Task: estimate the LAK on r2SCAN geometries result for an In atom (neighbours O at 1.98, 2.05, 2.11 and 2.20 Å; nearest metal Zn at 3.26 Å; 2.74 Å from the defect) at interstitial H (charge 0; as H on metal; nearest metals Zn at 1.8 Å, In at 2.7 Å, In at 3.0 Å, Zn at 3.4 Å and Zn at 3.5 Å) in low-density amorphous InGaZnO4 (5.24 g/cm³) (remark: a learned potential made the glass; this form is never the stable one in HSE06).
Answer: net s spin on the atom (in its PAW sphere) -0.003 electrons, net p spin on the atom (in its PAW sphere) -0.004 electrons and net d spin on the atom (in its PAW sphere) 0.000 electrons